DFT results

gaseous OAc (name: the neutral radical of the acetato ligand) was studied in ωB97M-V//ωB97X-D3(BJ), where its O 2p character of the orbital vacated on vertical ionization equals 84 %, its C 2p character of the orbital vacated on vertical ionization equals 11 % and its r_rms of the orbital vacated on vertical ionisation equals 1.4 Å.